{"formula": "(110) WCu4Al3 surface", "sg": "P4/mmm, tetragonal", "case": "9.7 Å thick film", "xc": "HSEsol", "remark": "doubtful", "D(E) averaged from about 0.2 eV below to about 0.2 eV above E_F [states/eV per atom]": 0.200}
{"formula": "(100) Mo2RuNi surface", "sg": "I4/mmm, tetragonal", "case": "7.6 Å thick film", "xc": "LDA", "D(E) averaged from about 0.2 eV below to about 0.2 eV above E_F [states/eV per atom]": 0.926}
{"formula": "Ta2Mn", "sg": "I4/mmm, tetragonal", "xc": "GGA-PBEsol", "D(E) averaged from about 0.2 eV below to about 0.2 eV above E_F [states/eV per atom]": 0.393, "⟨v_F⟩ [10⁵ m/s]": 6.192, "G_VRH [GPa]": 100.7, "Hill-averaged Young's modulus [GPa]": 265.2, "elastic stiffness coefficient c11 [GPa]": 421.8, "elastic stiffness coefficient c12 [GPa]": 136.9}
{"formula": "Y2CoAl", "sg": "P4/mmm", "case": "(110) surface, 7.2 Å film", "xc": "GGA-PBEsol", "D(E) averaged from about 0.2 eV below to about 0.2 eV above E_F [states/eV per atom]": 0.957, "spin polarization near the Fermi level [%]": -4.18, "max. atomic spin moment m_s [Bohr magnetons]": 0.836}
{"formula": "(010) CuGe2As3 surface", "sg": "Imm2, orthorhombic", "case": "17.7 Å thick film", "xc": "HISS+SOC", "D(E) averaged from about 0.2 eV below to about 0.2 eV above E_F [states/eV per atom]": 0.091}
{"formula": "CaIr2O6", "sg": "P-31m", "case": "(10-11) surface, 13.2 Å film", "xc": "MVS", "D(E) averaged from about 0.2 eV below to about 0.2 eV above E_F [states/eV per atom]": 0.361, "spin polarization near the Fermi level [%]": 4.44, "max. atomic spin moment m_s [Bohr magnetons]": 1.080}
{"formula": "(10-11) Mg6PtAg2 surface", "sg": "P-3m1, trigonal", "case": "14.7 Å thick film", "xc": "mBEEF", "D(E) averaged from about 0.2 eV below to about 0.2 eV above E_F [states/eV per atom]": 0.388}
{"formula": "Ta8Ni", "sg": "I4/mmm, tetragonal", "xc": "WC", "D(E) averaged from about 0.2 eV below to about 0.2 eV above E_F [states/eV per atom]": 0.868}
{"formula": "CdHg2Te3", "sg": "F222, orthorhombic", "xc": "HSE06", "D(E) averaged from about 0.2 eV below to about 0.2 eV above E_F [states/eV per atom]": 0.317}
{"formula": "(100) HfTi3P2 surface", "sg": "I4mm, tetragonal", "case": "7.2 Å thick film", "xc": "HSE06", "D(E) averaged from about 0.2 eV below to about 0.2 eV above E_F [states/eV per atom]": 0.709}
{"formula": "NiAg2Al5", "sg": "R3m, rhombohedral", "xc": "HSE12", "D(E) averaged from about 0.2 eV below to about 0.2 eV above E_F [states/eV per atom]": 0.314}
{"formula": "(11-20) Sr2NiCu3Si2 surface", "sg": "P3m1, trigonal", "case": "10.2 Å thick film", "xc": "WC", "D(E) averaged from about 0.2 eV below to about 0.2 eV above E_F [states/eV per atom]": 0.496}